Computed values

Rh (Fm-3m), cleavage through a sheet of Au on Rh sites in the (111) plane, 4.0 Au per nm² or 1 per 4 primitive cells of the plane, neutral cell, cut between atomic planes 2.19 Å apart by r2SCAN+rVV10 on r2SCAN geometries (remark: not checked against measurements; r2SCAN probably overstates the clean faces' magnetism) -> change in rigid work of separation per Au atom relative to the pure crystal -1.01 eV, ideal cleavage strength (rigid separation, estimated at the opening where the r2SCAN stress peaks) 32.6 GPa, relative change in peak traction compared with the pure crystal, estimated at the r2SCAN peak opening -12.0 %